First-principles data

PET-MAD-S 1.6 (machine-learned potential) gives 2H-SiC (P63mc) (started as wurtzite) (remark: doubtful: it includes the strain energy of another functional's geometry) an energy per atom referenced to the P-6m2 structure of -509.1 meV/atom.
rev-vdW-DF2 predicts that InGaS2 (I4/mcm) (started as I4/mcm) has an energy per atom referenced to the P-6m2 structure of 4.47 meV/atom.
WC gives rhombohedral TiV intermetallic (R-3m) (remark: doubtful: it includes the strain energy of another functional's geometry) an energy per atom referenced to the P-6m2 structure of -4.53 meV/atom.
r²SCAN predicts that InAlN2 (I-42d) has an energy per atom referenced to the P-6m2 structure of -376.1 meV/atom.
r²SCAN predicts that tetragonal molybdenum niobium nitride (MoNbN2) (I41/amd) (remark: doubtful: it includes the strain energy of another functional's geometry) has an energy per atom referenced to the P-6m2 structure of 121.5 meV/atom.
PBEsol gives orthorhombic ordered In0.5Ga0.5N (Pna21) an energy per atom referenced to the P-6m2 structure of -298.1 meV/atom.
MACE-MPA-0 (machine-learned potential) gives L10 NiFe (P4/mmm) (initial structure: P4/mmm) an energy per atom referenced to the P-6m2 structure of -66.54 meV/atom.
PET-MAD-S 1.6 (machine-learned potential) predicts that AlN (P-6m2) (started as WC type) (remark: doubtful: it includes the strain energy of another functional's geometry) has an energy per atom referenced to the P-6m2 structure of 271.6 meV/atom.
PET-OMat-S (machine-learned potential) predicts that orthorhombic beryllium silicon nitride has an energy per atom referenced to the P-6m2 structure of -1114 meV/atom.
MACE-MPA-0 (machine-learned potential) gives hexagonal yttrium silver oxide (YAgO2) (P63/mmc) an energy per atom referenced to the P-6m2 structure of -318.8 meV/atom.
LDA gives hexagonal GaS (gallium(II) sulfide) (P63/mmc) (wurtzite starting geometry) (remark: doubtful: it includes the strain energy of another functional's geometry) an energy per atom referenced to the P-6m2 structure of 291.0 meV/atom.
LDA predicts that h-BN (P63/mmc) (started as P63/mmc) (remark: doubtful: it includes the strain energy of another functional's geometry) has an energy per atom referenced to the P-6m2 structure of 2.17 meV/atom.